With r2SCAN, we obtain for Ca and Hf co-doped wurtzite AlN (4.17% and 4.17% of cation sites, respectively) (stress-free, one quasi-random Al44Ca2Hf2N48 cell, uniform polarization reversal through the layered hexagonal structure) (remark: the same calculation in r2SCAN+rVV10 missed its lab check; real films switch at far lower fields) a theoretical intrinsic coercivity from the steepest slope of the polarization-reversal path, forward of 27.7 MV/cm and an intrinsic coercive field from max. dE/dP along the path, backward switching of 27.5 MV/cm.
Calculations on an In atom (bonded to 5 O; 3.95 Å from the defect) at interstitial H (charge -1; as H on metal; nearest metals Zn at 1.7 Å, Zn at 1.8 Å, In at 2.7 Å, Zn at 2.7 Å and Zn at 2.9 Å) in amorphous oxide of In and Zn in the atomic ratio 1:3 with HSE06 on r²SCAN geometries (remark: such values missed their lab check, which had only other elements; a learned potential made the glass; usually not the lowest form at this charge) yield a ¹¹⁵In nuclear quadrupole coupling constant (C_Q) of -186 MHz.
With rev-vdW-DF2, we obtain for the elementary step AlCl2* → AlCl* + Cl* on the Al-terminated (110) surface of γ-TiAl (remark: this method missed its lab check) an activation barrier relative to the adsorbed reactant of 0.32 eV.
With r²SCAN+rVV10//rev-vdW-DF2, we obtain for the loss of one H atom from adsorbed Ru(CH2CHCH2) to the Ru(0001) surface, leaving Ru(CH2CHCH)* and H* (remark: the same calculation in rev-vdW-DF2 missed its lab check) an activation barrier relative to the adsorbed reactant of 0.30 eV.
Calculations on the reaction Si-H* + B2H6 → Si-B2H5* + H2 on H-terminated Si(100)-(2×1), one H per surface dimer atom (1.18 nm² cell) with HSE06-D3(BJ)//r²SCAN+rVV10 (remark: not checked against measurements; other bonds change too) yield a reaction energy including product desorption, relative to the separated reactants of -0.09 eV.
Calculations on Yb on the Al site at the 180° domain boundary on the (10-10) plane in wurtzite AlN (the zigzag inversion boundary IDB*, charge 0, one defect per 185 Å² of wall) with r²SCAN on r²SCAN+rVV10 geometries (remark: not checked against measurements) yield a defect–wall interaction energy, with attraction counted as positive of 0.051 eV and an energy difference between the two domains (absolute value) of 0.000 eV.
Calculations on the Si self-interstitial (Si(i)) in 3C-SiC (in its lowest form at each charge) with DD-r²SCAN (remark: not checked against measurements) yield a (4+/3+) transition level above the valence band of 1.66 eV, a pressure coefficient of the (+4/+3) charge transition level with respect to the valence band edge of -4 meV/GPa and a pressure coefficient of EC − ε(+4/+3) of 2 meV/GPa.
Calculations on the reaction SiH2Cl2* → SiH2Cl* + Cl* on Si-terminated C54-TiSi2(111) precovered with 8.8 Br per nm² (1.36 nm² cell) with RPBE//rev-vdW-DF2 (remark: the surface itself rearranges; the layer rearranges into a lower form than its reference; the layer has a lower arrangement that the search missed; counts from the reactant's rearranged layer; the top may be too high, as its layer is in a higher form than the reactant's; the search may have missed a lower arrangement of the layer; may include a further rebuilding of the surface; the layer is metastable; only an estimate, as no saddle converged; the reactant is unbound in this method, so this means little) yield an activation barrier relative to the adsorbed reactant of 3.99 eV.